First-principles data

Within PBEsol+DMFT, the V-Co-Ga compound VCo5Ga6 (space group Immm, no. 71) (+3% equibiaxial strain in (010)) is found to have a largest paramagnetic-state d-shell local moment at long times of 1.875 μ_B and a largest instantaneous d-shell magnetic moment of 2.522 μ_B.
CH3Cl3Sn (space group Pnma, no. 62) was studied in rVV10, where its effective mass of electrons equals 0.67 m0.
the chromium platinum fluoride CrPtF6 (space group P-31c, no. 163) (at the lattice parameters of CoPtF6) was studied in r2SCAN+rVV10, where its maximum site-projected spin moment equals 2.560 μ_B.
the V-Cr-Mn compound V2CrMn (space group P4/mmm, no. 123) was studied in HSE06, where its average volume per atom equals 11.7 Å³ per atom.
C6H2F4O2 (space group P21/c, no. 14) (+3% (010) biaxial strain, out-of-plane dimension fixed) was studied in rVV10 (remark: doubtful), where its reciprocal of the direction-averaged inverse hole effective mass equals 7.806 m0.
WPd3SSe4 (space group P3m1, no. 156) was studied in rev-vdW-DF2, where its calculated E_g equals 0.00 eV.
Ce2GeCl2 (space group P-3m1) was studied in PBEsol+SOC, where its net spin moment equals 0.35 μB per atom.
the lead tin mercury sulfide Pb2Sn2HgS5 (space group Cm, no. 8) was studied in GLLB-SC (remark: doubtful), where its reciprocal of the direction-averaged inverse hole effective mass equals 0.608 m0.
BaCaBiBr (space group R-3m) was studied in SevenNet-0 (machine-learned potential), where its heat of formation equals -1.44 eV per atom.
Within r²SCAN, the Ta-Nb-Mo compound TaNbMo12 (space group R-3, no. 148) (+1.5% equibiaxial strain in (0001)) is found to have a density of states N(E) averaged over approximately E_F ± 0.4 eV of 0.522 states/eV per atom, a total energy per atom referenced to zero strain of 8.646 meV atom⁻¹ and a half-trace of the in-plane stress tensor (compression negative) of 5.647 GPa.
InAl4As4Sb (space group I-4m2) was studied in vdW-DF3-opt1, where its effective mass of electrons equals 0.08 m0.
Within PBEsol, the Fe-Pd-Au compound Fe2Pd6Au (space group Fmmm, no. 69) (AFM, alternating (100) planes) is found to have a crystallographic density D_x of 12.21 g/cm^3 and an avg. NN distance r_NN of 2.643 Å.